Calculated properties

amorphous oxide of In and Zn in the atomic ratio 1:5, O atom (bonded to 1 In and 3 Zn; 2.53 Å from the defect) at an O vacancy holding two H (charge 0; as two H on metals; the missing O was bonded to 2 In and 2 Zn; nearest metals Zn at 2.1 Å, Zn at 2.1 Å, In at 2.2 Å, In at 2.8 Å and Zn at 3.2 Å) | DFT-r2SCAN (remark: such values missed their lab check; a learned potential made the glass) | ¹⁷O NMR quadrupolar coupling parameter C_Q 2.15 MHz | quadrupolar asymmetry parameter η_Q 0.18
amorphous phase of In-Ga-Zn-O with 3:1:1 cation stoichiometry, O atom (bonded to 1 In, 1 Ga and 1 Zn at 1.82 to 2.21 Å), sample 7, generated by quenching, no defect introduced | r2SCAN with semicore states (remark: such values missed their lab check; a learned potential made the glass) | ¹⁷O NMR quadrupolar coupling parameter C_Q -4.55 MHz